Calculated properties

[DFT (r2SCAN)] zircon-type HfSiO4, interstitial argon: Bader charge on Ar for defect charge state q = 0 = -0.05 e, Bader charge on Ar for defect charge state q = -2 = -0.05 e
[DFT (r2SCAN)] cubic AlP, interstitial argon: Bader charge on Ar for defect charge state q = 0 = -0.26 e